Calculated properties

Crystal & Space group & System & Method & Remark & Result \\
\hline
Cu & Fm-3m & solute Zn on the (111) surface, unreconstructed, with the B step (close-packed, with a triangular microfacet), on the vicinal (332) surface with terraces 11.7 Å wide, one Zn per 7.6 Å of step, with Zn in place of a top-layer Cu atom at the step's foot & PBEsol & converged only to about 0.04 eV & change in the work function from the clean surface's 0.05 eV \\
MgO & Fm-3m & Sc on Mg's site next to a vacancy of Mg, in the lowest form on its migration path & PBEsol & not checked against measurements & relaxation volume (charge -1, Fermi level at the valence band top) 4.6 Å³; relaxation volume (charge -1, Fermi level at the conduction band bottom) -5.1 Å³ \\
hydroxylated (001) face of monoclinic-phase ZrO₂ bearing 7.5 bridging OH groups per square nanometer & - & C atom (in C6H18N3Zr; bonded to 3 H and N; one of 6 alike) of the adsorbed product of the step O-H* + Zr(NMe2)4 → O-Zr(NMe2)3* + HNMe2, coverage 0.93 per nm² & r2SCAN+rVV10 & the product may have lower forms & bond length C-H 1.10 Å; bond length C-N 1.44 Å; height above the adsorbate-free surface's top heavy atom 2.5 Å \\
cleavage by HF with HCl of the Si–N bond of Si(OSiH₃)(NH₂)₂–NHSiH₃, a silicon oxynitride cluster, in aqueous medium & - & 3 further explicit waters, etchant at 1 mol/L, its parts already together, an alternative to the lowest path found, associative path & ωB97M-V/SMD//B3LYP-D4 & this method missed its lab check; ωB97M-V's Si-N barriers are far below those from measured etch rates & Gibbs energy barrier at 25 °C (largest rise from the reactants or any minimum reached first) 33.3 kJ/mol \\
O vacancy with added F near the interface of SiO₂ on the polar faces of 4H-SiC & - & 3.1 Å into the amorphous SiO2 from interface 1, the Si face, (0001), of 4H-SiC against SiO2 & HSE06 & one site in one model; not checked against measurements & passivation reaction energy (negative if exothermic) exchanging atoms with F2 molecules (Fermi level at mid-gap of 4H-SiC) -4.59 eV; passivation reaction energy (negative if exothermic) from HF, releasing 1/2 H2 (Fermi level at mid-gap of 4H-SiC) -1.69 eV \\
8-formula-unit perovskite BaTiO₃ cell containing 1 Y in place of Ti and 1 H on interstitial sites & - & lowest arrangement found, stress-free, space group P1, pseudocubic axes a ≤ b ≤ c, single domain at 0 K and fixed strain & r2SCAN+rVV10 with PBEsol's Born charges and ε∞ & this method missed its lab check; the cell is polar, so this may be a frozen ferroelectric's response & lowest principal static permittivity 22.0; middle principal static permittivity 32.4; highest principal static permittivity 44.9 \\
H-covered AlN(000-1) & - & reaction AlCl3(g) + H* → AlCl2* + HCl(g) (exchange with a surface group; the molecule's Cl atom bonds to the surface group's H atom, and the rest of the molecule stays on the surface) at a surface N atom, H on three top atoms in four, 1.00 nm² cell & RPBE//r2SCAN+rVV10 & not checked against measurements & reaction energy (from the separated reactants to the separated products) 0.08 eV \\
wurtzite-type Al₀.₆₇Sc₀.₃₃N with calcium substituted on 4.17% and hafnium on 4.17% of the cation sites & - & stress-free, one quasi-random Al28Sc16Hf2Ca2N48 cell & HSE06 & the same calculation in r2SCAN+rVV10 missed its lab check & optical permittivity perpendicular to c 4.86; optical permittivity along c 5.10 \\